Calculated properties

Within LAK ΔSCF on r²SCAN geometries, a Ga atom (neighbours O at 1.78, 1.82, 1.89 and 1.94 Å; nearest metal Ga at 2.66 Å; 3.71 Å from the defect) at an O vacancy (charge +2; the missing O was bonded to 2 In and 2 Ga; nearest metals Ga at 1.7 Å, Ga at 2.2 Å, In at 2.5 Å, In at 2.9 Å and Ga at 3.1 Å) in amorphous In-Ga-O with In:Ga = 1:5 (remark: not checked against measurements; a learned potential made the glass; includes a lasting rearrangement of the glass; without the cell's charged background, about 0.2 eV higher per unit of positive charge) is found to have a ΔBE(Ga 2p) relative to the Ga mean in the defect-free film of 0.60 eV.